- tetragonal magnesium fluoride, Pt interstitial ($\mathrm{Pt_{i}}$): HSE06 (remark: a further charge may be stable; a lower state may be missing; the carriers may be the host's own; a charge may not be stable; this method missed its lab check) maximum stable charge state 4 e
- tetragonal ordered In$_{0.5}$Al$_{0.5}$P (P-4m2), Cr-on-In substitution ($\mathrm{Cr_{In}}$): r2SCAN with HSE06 band edges (remark: this method missed its lab check) maximum stable charge state 1 e
- cubic ordered Mg$_{0.25}$Zn$_{0.75}$Se (P-43m), vanadium-on-Mg substitution, alloy with an ordered atomic arrangement: DD-RSH-CAM (remark: this method missed its lab check) maximum stable charge state 1 e, minimum stable charge q$_{min}$ 0.00 e
- ordered Hf$_{0.5}$Zr$_{0.5}$O$_2$ (P2$_1$), Sc-on-Hf substitution ($\mathrm{Sc_{Hf}}$), alloy with an ordered atomic arrangement: DD-RSH-CAM (remark: this method missed its lab check) maximum stable charge state 1 e, minimum stable charge q$_{min}$ -1 e
- cubic gallium antimonide, Bi-on-Ga substitution ($\mathrm{Bi_{Ga}}$): r2SCAN+rVV10 with HSE06 band edges (remark: a charge may not be stable) maximum stable charge state 2 e
- triclinic ordered GeSe$_{0.75}$S$_{0.25}$ (P-1), H interstitial ($\mathrm{H_{i}}$), alloy with an ordered atomic arrangement: r2SCAN+rVV10 with HSE06 band edges (remark: a lower state may be missing) maximum stable charge state 1 e, minimum stable charge q$_{min}$ -1 e
- Dy2O3 (Ia-3), Cu on Dy's site, on the 8a site with 6 O neighbours at a mean 2.28 Å: HSE06 (remark: the carriers may be the host's own; a charge may not be stable; this method missed its lab check) maximum stable charge state 2 e
- cubic ordered In$_{0.25}$Al$_{0.75}$P (P-43m), Cl-on-P substitution ($\mathrm{Cl_{P}}$), alloy with an ordered atomic arrangement: DD-RSH-CAM (remark: a further charge may be stable) maximum stable charge state 2 e, minimum stable charge q$_{min}$ 0.00 e
- fluorite calcium fluoride, Ga-on-Ca substitution ($\mathrm{Ga_{Ca}}$): HSE06 (remark: this method missed its lab check) maximum stable charge state 1 e
- rhombohedral Bi$_3$SbTe$_6$ (R-3m), Cu interstitial ($\mathrm{Cu_{i}}$), alloy with an ordered atomic arrangement: DD-RSH-CAM (remark: a lower state may be missing; this method missed its lab check) maximum stable charge state 1 e, minimum stable charge q$_{min}$ 0.00 e
- zincblende zinc telluride, Bi-on-Zn substitution ($\mathrm{Bi_{Zn}}$): r2SCAN+rVV10 with HSE06 band edges maximum stable charge state 1 e, minimum stable charge q$_{min}$ -1 e
- orthorhombic ordered Mg$_{0.5}$Zn$_{0.5}$O (Pmc2$_1$), Cu interstitial ($\mathrm{Cu_{i}}$), alloy with an ordered atomic arrangement: HSE06 (remark: a lower state may be missing; this method missed its lab check) maximum stable charge state 2 e, minimum stable charge q$_{min}$ 0.00 e
- monoclinic YAl$_3$N$_4$ (Cm), Bi-on-Y substitution ($\mathrm{Bi_{Y}}$), alloy with an ordered atomic arrangement: HSE06 maximum stable charge state 2 e
- triclinic ordered GeSe$_{0.25}$S$_{0.75}$ (P-1), P-on-S substitution ($\mathrm{P_{S}}$), atomically ordered alloy, substitution at the 2i Wyckoff site, 3 neighbouring Ge atoms, average site–Ge distance 2.44 Å: HSE06 (remark: a charge may not be stable; not checked against measurements) maximum stable charge state 1 e
- cubic BAs (F-43m), Cd on B's site: DD-RSH-CAM (remark: this method missed its lab check) maximum stable charge state 1 e, minimum stable charge q$_{min}$ -1 e
- rocksalt lead selenide (Fm-3m), P-on-Se substitution ($\mathrm{P_{Se}}$): DD-RSH-CAM (remark: this method missed its lab check) maximum stable charge state 0.00 e, minimum stable charge q$_{min}$ -1 e